According to r2SCAN+rVV10, a surface Ti atom (bonded to H and 8 Si, and to S of the adsorbate; level with the adsorbate-free surface's top heavy atom) beside reacted H2S (split into SH (on Si and Ti) and H (on Si and Ti)) on bare C54-TiSi2(001) (coverage 0.64 per nm²) (remark: the thin slab distorts; the surface is metastable, as it has a lower form; other products may be lower) has a bond length Ti-H of 1.98 Å, a shortest bond length Ti-Si of 2.59 Å, a longest bond length Ti-Si of 3.01 Å and a bond length Ti-S (to the adsorbate) of 2.57 Å.